First-principles data

one additional Ar atom incorporated in an amorphous Ru50Ta50 matrix, averaged over structural models / DFT-r2SCAN (remark: not checked against measurements; a site's energy may be too low, if the glass itself settled; a most stable site has a host atom moved to another place, and a lower one may have been missed; the chain of hops may not join up in DFT; a learned potential made the glass) / ΔE_ZPE for the activation energy of diffusion 0.00 eV
an extra S atom in amorphous WN, mean over cells / DFT-r2SCAN (remark: not checked against measurements; an unconverged hop may be higher; the glass itself settled at a site, which makes this unsure; a most stable site has a host atom moved to another place, and a lower one may have been missed; a learned potential made the glass) / ΔE_ZPE for the activation energy of diffusion -0.01 eV